Calculated properties

## Pt (space group Fm-3m), interstitial Cl at the 1/2⟨110⟩ 60° dislocation, Burgers vector 1/2⟨110⟩, line along ⟨110⟩, glide plane (111), one defect per 8.3 Å of line
PBEsol results
distance from Cl to its nearest atom (in the bulk): 2.13 Å
Löwdin charge of Cl (in the bulk): 0.34 e

## columbium (Nb) (space group Im-3m, no. 229), 1/2⟨111⟩ edge dislocation with an Cl interstitial, Burgers vector 1/2⟨111⟩, line along ⟨112⟩, glide plane (110), one defect per 8.0 Å of line
PBEsol results
distance from Cl to its nearest atom (in the bulk): 2.24 Å
Löwdin charge of Cl (in the bulk): 0.47 e